crystal & symmetry & system & functional & remark & ideal compressive strength (first peak of the true stress) [GPa] & engineering compressive strain at the peak stress [%] \\
\hline
ZnO & P63mc & wurtzite structure, in compression along [0001], other stresses relaxed & RPBE & not checked against measurements & 8.47 & 10 \\